{"compound": "monoclinic Na5 Np1 O6", "space_group": "C2/m", "method": "DFT (r2SCAN)", "formation energy [eV per atom]": -2.27}
{"compound": "monoclinic Ag1 Au1 Br2 Cl2", "space_group": "C2/c", "method": "vdW-DF-cx", "formation energy [eV per atom]": -0.33}
{"compound": "HfZr2N3", "space_group": "Immm", "method": "DFT (r2SCAN)", "formation energy [eV per atom]": -1.92}
{"compound": "monoclinic As1 Co2 P3", "space_group": "P21", "method": "DFT (r2SCAN)", "formation energy [eV per atom]": -0.45}
{"compound": "monoclinic Ir1 Te4 Th5", "space_group": "C2/m", "method": "r2SCAN+rVV10", "formation energy [eV per atom]": -1.24}
{"compound": "rhombohedral B2 Mg1 O4", "space_group": "R-3", "method": "DFT (r2SCAN)", "formation energy [eV per atom]": -2.66}
{"compound": "monoclinic Be1 F4 Sr1", "space_group": "P21/c", "method": "DFT (r2SCAN)", "formation energy [eV per atom]": -3.92}
{"compound": "cubic Cd1 Li2 Sc1", "space_group": "Fm-3m", "method": "DFT (r2SCAN)", "formation energy [eV per atom]": -0.07}
{"compound": "monoclinic Ca1 O6 Sr1 Zr2", "space_group": "P21/m", "method": "DFT (r2SCAN)", "formation energy [eV per atom]": -3.58}
{"compound": "monoclinic Cr1 P1 Se3", "space_group": "C2/m", "method": "r2SCAN+rVV10", "formation energy [eV per atom]": -0.40}
{"compound": "Mo(PO4)N", "space_group": "Cmc21", "method": "DFT (r2SCAN)", "formation energy [eV per atom]": -1.83}
{"compound": "monoclinic Cl4 I1 Sc1", "space_group": "C2/c", "method": "r2SCAN+rVV10", "formation energy [eV per atom]": -1.72}